Within SevenNet-0 (machine-learned potential), Zr2TiCu intermetallic (P4/mmm, no. 123) (under biaxial strain of +1% in the (100) plane) is found to have a cell volume per atom of 19.2 Å^3/atom.